CdI2-type PtO<sub>2</sub>, atomically thin sheet, layer count 2 by DFT (r2SCAN) → direction-averaged hole mass m<sub>h</sub> (harmonic mean) 2.236 mₑ
In3TeSeS (Cm), sheet, 2 layers by PBE+D3(BJ) (remark: doubtful) → direction-averaged hole mass m<sub>h</sub> (harmonic mean) 3.609 mₑ
O4 Sb1 V1 (P4/nbm) by DFT (PBEsol) (remark: doubtful: the gap is so narrow that the bands may be inverted) → direction-averaged hole mass m<sub>h</sub> (harmonic mean) 0.141 mₑ
Cd2 S6 Se1 Te1 Zn6 (Pm) by BLYP+D3 → direction-averaged hole mass m<sub>h</sub> (harmonic mean) 0.326 mₑ, ΔH<sub>mix</sub> relative to CdZn<sub>3</sub>S<sub>3</sub>Se (R3m) and CdZn<sub>3</sub>S<sub>3</sub>Te (R3m) 0.643 meV/atom
O6 Te1 W1 (P2<sub>1</sub>) by DFT (PBE) (remark: doubtful) → direction-averaged hole mass m<sub>h</sub> (harmonic mean) 1.411 mₑ
Al1 La3 O6 (Cmc2<sub>1</sub>) by mBJ (remark: doubtful) → direction-averaged hole mass m<sub>h</sub> (harmonic mean) 2.463 mₑ
NbAsO5 (P4/nmm) by DFT (PBE) (remark: doubtful) → direction-averaged hole mass m<sub>h</sub> (harmonic mean) 2.071 mₑ
Sn2SSe3 (Cm), sheet, 2 layers by TPSS → direction-averaged hole mass m<sub>h</sub> (harmonic mean) 0.371 mₑ
Hf1 S3 (P2<sub>1</sub>/m) by PBE+D3(BJ) → direction-averaged hole mass m<sub>h</sub> (harmonic mean) 0.663 mₑ
C1 Si2 Sn1 (P31m) by DFT (PBEsol) (remark: doubtful: the gap is so narrow that the bands may be inverted) → direction-averaged hole mass m<sub>h</sub> (harmonic mean) 0.244 mₑ
InAl2GaO6 (R3) by DFT (PBE) (remark: doubtful) → direction-averaged hole mass m<sub>h</sub> (harmonic mean) 1.925 mₑ
In2GaAsP2 (Cc) by DFT (PBEsol) → direction-averaged hole mass m<sub>h</sub> (harmonic mean) 0.097 mₑ, G<sub>Hill</sub> 35.49 GPa, E<sub>VRH</sub> 90.63 GPa, highest phonon frequency at q = 0 for the cell used in the calculation 347.6 cm⁻¹, ΔH<sub>mix</sub> relative to Ga<sub>3</sub>AsP<sub>2</sub> (Cc) and In<sub>3</sub>AsP<sub>2</sub> (Cc) 9.885 meV/atom, VRH Poisson's ratio 0.277
Pb2Sb3AsO12 (P312) by DFT (PBEsol) → direction-averaged hole mass m<sub>h</sub> (harmonic mean) 0.667 mₑ
B2 K2 O6 Zr1 (R-3m) by DFT (PBEsol) (remark: doubtful) → direction-averaged hole mass m<sub>h</sub> (harmonic mean) 1.717 mₑ
K1 Pd3 Rb1 Te4 (Fdd2) by DFT (PBE) → direction-averaged hole mass m<sub>h</sub> (harmonic mean) 0.724 mₑ, ΔH<sub>mix</sub> relative to Rb<sub>2</sub>Pd<sub>3</sub>Te<sub>4</sub> (Fddd) and K<sub>2</sub>Pd<sub>3</sub>Te<sub>4</sub> (Fddd) 1.217 meV/atom
AlInGaAs3 (Cc) by DFT (r2SCAN) → direction-averaged hole mass m<sub>h</sub> (harmonic mean) 0.156 mₑ